Crystal; System; Method; Bond length from Ga to the ligand's carboxyl O [Å]; Bond length from Ga to the ligand's alcohol OH [Å]; Bond length from Ga to the ligand's amine N [Å]; Shortest bond length from Ga to water [Å]; Longest bond length from Ga to water [Å]
[Ga(C6H12NO4)(H2O)2]²⁺ in aqueous solution; "octahedral, singlet, ligand bound by 2 alcohol OH, 1 amine N and 1 carboxyl O, protonated at coordinated alcohol O ×2; ligand, in any protonation state: bicinate"; B3LYP-D4/C-PCM with no outer waters; 1.927; 2.041; 2.080; 1.977; 2.021